With PBEsol, we obtain for SnAlCo₄Zr₄ (No. 12) a calculated electronic band gap of 0.0 eV.